Simulation summary

With TPSSh, we obtain for GeC2Sn3Si2 (P1, triclinic) a theoretical band gap of 0.8 eV. Calculations on Ga6RhSr2 (P-3m1, trigonal) with PBEsol+DMFT yield a theoretical band gap of 0.0 eV. Calculations on a (11-20)-oriented ZrSc2O surface (P63/mmc, hexagonal) (t_film = 7.9 Å) with HISS yield a theoretical band gap of 0.0 eV. With HSE06 hybrid DFT, we obtain for a (010)-oriented Y2MgTe4 surface (C2/m, monoclinic) (t_film = 4.3 Å) a theoretical band gap of 2.9 eV. Calculations on a (100)-oriented MnB surface (Cmcm, orthorhombic) (t_film = 4.4 Å) with HSE06 hybrid DFT yield a theoretical band gap of 0.0 eV. In experiments on bulk MnB (Pnma), the band gap is 0 eV (a metal, no gap). With r2SCAN meta-GGA, we obtain for a (10-10)-oriented AlCoTi surface (P-62m, hexagonal) (t_film = 13.9 Å) a theoretical band gap of 0.0 eV. Calculations on a (10-10)-oriented CaSbF6 surface (R-3, rhombohedral) (t_film = 8.7 Å) with HSE06 hybrid DFT yield a theoretical band gap of 0.0 eV. Calculations on a (111)-oriented CeCs2I6 surface (Fm-3m, cubic) (t_film = 6.8 Å) with HSEsol yield a theoretical band gap of 2.0 eV. With rev-vdW-DF2, we obtain for a sheet of ScSb3Se4Te2 (Cm, monoclinic) (layer count 2) (remark: doubtful: the gap is so narrow that the bands may be crossed or inverted) a theoretical band gap of 0.1 eV. With r2SCAN meta-GGA, we obtain for the (110) surface of SrV2O6 (C2/m) (6.7 Å film) (remark: doubtful: the cells may differ in a second way, such as a distortion that only some of them made, so their differences needn't come from the stated change) a theoretical band gap of 3.0 eV. With vdW-DF3-opt2, we obtain for the (10-10) surface of BaPdAg2Ga4 (R-3m) (6.3 Å film) a theoretical band gap of 0.0 eV. With HSE06 hybrid DFT, we obtain for a (010) film of FeReP (approximately 8 Å thick, with Co on the outermost Fe sites) a theoretical band gap of 0.0 eV. Calculations on TiWSi2C4 (P3m1, trigonal) with HSE12s yield a theoretical band gap of 0.0 eV. Calculations on the (100) surface of SiGe (Pmma) (7.8 Å film, hydrogen-capped) with HSEsol+SOC yield a theoretical band gap of 1.7 eV. When Si0.5Ge0.5 (alloy, amorphous) is measured, the optical gap is 1.45 eV (film, hydrogenated a-Si,Ge:H, about 50 at.% Ge, glow discharge, Tauc plot). Calculations on a (11-20)-oriented InV4C2Sb surface (P-6m2, hexagonal) (t_film = 6.1 Å) with HSE06 hybrid DFT yield a theoretical band gap of 0.0 eV. With DFT (PBEsol), we obtain for a (11-20) film of IrRhNi2Al4 (about 8 Å thick ({110} on the underlying cubic axes)) a theoretical band gap of 0.0 eV.